| formula | system | method | remark | smallest-magnitude principal value of the ¹¹B hyperfine tensor [MHz] | principal ¹¹B hyperfine coupling constant with the second-largest absolute value [MHz] | largest-magnitude principal value of the ¹¹B hyperfine tensor [MHz] | core-polarization correction to the ¹¹B Fermi-contact hyperfine coupling [MHz] |
|---|---|---|---|---|---|---|---|
| h-BN | B-N pair (B_N–N_B), at the measured lattice, charge +1, spin 1/2, about Cs symmetry, nucleus: B with 3 N at 1.37 to 1.45 Å, 1.45 Å from the atom with the most spin | HSE06 | in a test radical the isotropic part was over 25% off the all-electron value | -6.41 | -9.17 | -12.6 | -0.67 |